[r2SCAN meta-GGA] Si (space group Fd-3m), ordered Ge-for-Si substitution (1 per 32 Si sites), cell formula Si31Ge, SG I-43m, charge 0, shear plane (111), shear direction [11-2], other σij = 0: min. Si-Ge distance at max. stress (neighbors defined at zero strain) = 2.39 Å, maximum Si–Ge bond length at peak stress (bonds as defined in the unstrained crystal) = 2.49 Å, shortest Si–Si bond length at peak stress among bonds present in the unstrained crystal = 2.33 Å, length of the longest original Si–Si bond at the stress maximum = 2.43 Å